First-principles data

(10-10)-oriented trigonal PdAuSn2 surface [P-3m1, No. 164] by RPBE => E_vac − EF 4.13 eV
(10-12)-oriented hexagonal Ni2HfSb surface [P6_3/mmc, No. 194], no spin by r2SCAN+rVV10 => E_vac − EF 4.07 eV